cassiterite (SnO₂), zinc substitutional on tin (ZnSn), charge +1, spin 3/2, about Cs symmetry, nucleus: Sn with 6 O at 2.03 to 2.07 Å, 4.71 Å from the atom with the most spin, mean of 2 alike; r²SCAN on HSE06 geometries (remark: a lower, rearranged state exists; the isotropic part lacks core polarization); a_iso(¹¹⁹Sn) 13.7 MHz; anisotropic ¹¹⁹Sn hyperfine coupling constant b (A∥ = a + 2b) 0.08 MHz